{"formula": "orthorhombic NaInOS", "sg": "Pmm2, orthorhombic", "xc": "MACE-MPA-0 (machine-learned potential)", "atomic volume [Å^3/atom]": 21.3}
{"formula": "Ti3Mo3Ga4", "sg": "Amm2", "xc": "GGA-PBEsol", "atomic volume [Å^3/atom]": 15.2}
{"formula": "CuGaO2", "sg": "P3m1", "case": "at 2 GPa", "xc": "PBE+D3", "net spin moment [μ_B/atom]": 0.03}
{"formula": "trigonal GeBi3SbTe7", "sg": "P3m1, trigonal", "case": "(0001) plane strained biaxially by +1.5%", "xc": "rev-vdW-DF2", "a-axis length [Å]": 4.433, "c [Å]": 23.46, "ρ [g/cc]": 7.129, "average nearest-neighbor distance ⟨d_NN⟩ [Å]": 3.085, "d_min(Ge–first shell) [Å]": 3.031, "largest Ge–ligand distance in the first coordination shell [Å]": 3.043}
{"formula": "trigonal Al2PSb", "sg": "P3m1, trigonal", "case": "under uniaxial strain of -1.5% in the [11-20] direction", "xc": "GGA-PBEsol", "remark": "doubtful: the gap is so narrow that the bands may be inverted", "m_e* [mₑ]": 0.17}
{"formula": "monoclinic SrBiMnO4", "sg": "C2, monoclinic", "xc": "PBE+U", "formation energy per atom [eV/atom]": -2.14}
{"formula": "L10 NiFe", "sg": "P4/mmm, tetragonal", "xc": "EAM (force field)", "remark": "without LO-TO splitting", "highest Γ-point phonon frequency [cm⁻¹]": 297}
{"formula": "trigonal Sb2GaAs3", "sg": "P3m1, trigonal", "xc": "PW91", "remark": "doubtful: it includes the strain energy of another functional's geometry", "formation energy per atom [eV/atom]": 0.04}